Calculated properties

- Mo2TiGe6 (space group C222), neutral vacant Ge site (next to 5 Ge, 2 Mo and 3 Ti), 36 atoms per supercell, pure elements as reference: optB88-vdW (remark: doubtful: it includes the strain energy of another functional's geometry) energy of formation 0.50 eV
- SnAu2Sb (11-20) surface (space group R3m), 6.2 Å thin film: DFT-PBEsol vacuum work function 4.53 eV
- HfIrSn (space group F-43m): mBEEF near-Fermi-level density of states (DOS, window half-width ≈ 0.2 eV) 1.286 states/eV per atom, average electron speed at the Fermi level 2.663 10⁵ m/s
- Sc4AsTe3 (space group I4/mmm), (100) surface, 5.7 Å film: HSEsol vacuum work function 3.50 eV
- InCaN, film, in (100) orientation,, thickness: approx. 11 Å, indexing: ordered cell: HISS (remark: doubtful) vacuum work function 3.06 eV
- BaHBr2 (space group P2/m): DFT-PBEsol (remark: doubtful) electron band mass 0.52 mₑ
- Ni3MnMg2 (space group P63/mmc), neutral Mn-on-Ni antisite, 36 atoms per supercell, pure elements as reference: DFT-r2SCAN energy of formation 0.79 eV
- lisiguangite (BiPtCuS3), (001) facet, 18.7 Å thin film: DFT-HSE06 specific surface energy 0.25 J/m2
- Sr2CaPt7Al2 (space group R-3m), Pb substituting for Al, 12.5% Pb: DFT-PBEsol near-Fermi-level density of states (DOS, window half-width ≈ 0.4 eV) 0.404 states/eV per atom
- GaHf4GeC2 (space group P-6m2): DFT-r2SCAN ΔE_f -0.90 eV atom⁻¹
- Bi5SbSe3Te6 (space group Cm), 2D sheet, layer count 1: HSE06+D3(BJ) calculated minimum direct energy gap 1.503 eV
- Au2RhY (space group I-4m2), neutral interstitial Xe, supercell size: 32 atoms: TASK (remark: doubtful: a label or description may not fit the structure that was computed) near-Fermi-level density of states (DOS, window half-width ≈ 0.4 eV) 0.340 states/eV per atom
- NiRhLaSi2 (space group P4/nmm): MACE-MPA-0 (machine-learned potential) VRH shear modulus G 56.70 GPa, E_Hill 144.7 GPa, elastic modulus C11 189.8 GPa, elastic modulus C12 62.03 GPa, elastic modulus C13 77.36 GPa, elastic modulus C33 156.7 GPa
- GaRh2La2 (space group Cmce): SOGGA (remark: doubtful: it includes the strain energy of another functional's geometry) ΔE_f -0.72 eV atom⁻¹
- Ba2GeAs2 (space group P21/c), S substituting for As (site 2 of 2), 1 in 16: AM05 (remark: doubtful: it includes the strain energy of another functional's geometry) substitutional energy -0.71 eV
- MoWS3Se (space group C2/m), 2D sheet, layer count 1: rVV10 electron band mass 0.45 mₑ
- ZnSrC2N4 (space group P21/m), neutral vacant Zn site, 32 atoms per supercell, pure elements as reference: MACE-MPA-0 (machine-learned potential) energy of formation 3.28 eV
- Al2Cu2NiIrTi2 (space group P-4m2), neutral Al-on-Ir antisite, 32 atoms per supercell, pure elements as reference: SevenNet-l3i5 (machine-learned potential) energy of formation 2.23 eV
- Ca5Sr2Ba5 (space group C2/m): EV93 near-Fermi-level density of states (DOS, window half-width ≈ 0.4 eV) 1.490 states/eV per atom
- sodium metathioantimonite, film, in (001) orientation,, around 11 angstroms thick, outermost sodium swapped out for lithium: DFT-r2SCAN conduction band minimum below the vacuum level 4.41 eV
- SnPd, film, in (110) orientation,, around 10 angstroms thick, outermost tin swapped out for lead: HISS vacuum work function 4.30 eV
- CdI2-type stannic selenide, Co-on-Sn substitution, substituted fraction x = 1/9: r2SCAN+rVV10 (remark: doubtful: the moment doesn't fit the electron count, so bands are partly filled on this k-mesh) total magnetic moment per cell 0.750 μ_B, highest spin magnetic moment among all atomic sites 0.097 μ_B
- In2ZnLaMg (100) surface (space group I-4m2), 6.7 Å thin film: DFT-r2SCAN vacuum work function 3.67 eV
- NiSe6F2 (space group C2/m): rev-vdW-DF2 ΔE_f -0.49 eV atom⁻¹